* Al2NP in P3m1, +2% biaxial strain in the (11-20) plane, other dimensions held: PET-OMAD-S (machine-learned potential) lowest optical-branch frequency at the BZ center (negative for an imaginary mode) 151.8 cm⁻¹
* Sc2InGaO6 in R3, -2% uniaxial strain along [0001]: HSE06 hybrid DFT calculated band gap 4.97 eV
* VLiI2F in P2/m: DFT (PBEsol) magnetic moment per atom 0.00 μ_B/atom
* ordered Ga1.5Al0.5O3 in R3, +1.2% uniaxial strain along [1-100]: DFT (PBEsol) lattice parameter a 4.987 Å, c-axis length 13.31 Å, crystallographic density Dx 5.820 g cm⁻³, mean nearest-neighbor separation 1.907 Å, minimum first-shell distance around Ga 1.917 Å, maximum first-shell bond length around gallium 2.120 Å
* ScB2N3 in P63/mcm, on the lattice of AlB2N3: rev-vdW-DF2 (remark: without LO-TO splitting) highest-frequency Γ mode without LO–TO splitting 1432 cm⁻¹
* Au4MnO4 in I-42m, +1.5% uniaxial strain along [001]: PBE+rVV10L DOS within ~0.2 eV of EF 0.403 states/eV per atom, spin polarization near EF 62.27 %, largest single-site spin moment (m_max) 0.646 μ_B
* ordered In0.5Ga0.5As in P3m1: PET-OMat-S+D3(BJ) (machine-learned potential) second-order elastic constant C44 24.87 GPa, VRH Poisson's ratio 0.291, HV (empirical estimate) 4.444 GPa, aggregate compressional wave velocity VP 4.308 km/s, speed of sound (shear waves, polycrystal) 2.338 km/s, Debye temperature derived from elastic moduli 262.9 K
* V2GaO4 in Fd-3m, +2% biaxial strain in the (110) plane: DFT-LDA mean atomic volume 9.8 Å³/atom
* CoGe in Pm-3m: DFT (PBEsol) mean atomic volume 12.0 Å³/atom
* Sr2RuO2S2 in Imm2, -1% biaxial strain in the (001) plane: r2SCAN meta-GGA mean atomic volume 18.1 Å³/atom
* TaVO5 in Cm: rSCAN calculated direct band gap 2.094 eV
* BiMnS3 in C2/m: r²SCAN+rVV10 (remark: doubtful: it includes the strain energy of another functional's geometry) E_form -0.55 eV/atom
* ScGaAlInO6 in R3, -1.5% uniaxial strain along [0001]: HSE06 hybrid DFT calculated direct band gap 5.127 eV
* WS3 in P4/mbm: PET-OMat-S (machine-learned potential) (remark: doubtful: it relaxed to a cell whose proportions differ from the given one's by over 8%) ΔE (vs. P6/mmm phase) -190.7 meV/atom
* AgGaSi in F-43m: r2SCAN meta-GGA calculated band gap 0.00 eV
* lonsdaleite (C) in P63/mmc: DFT (PBEsol) lowest optical-branch frequency at the BZ center (negative for an imaginary mode) 523.0 cm⁻¹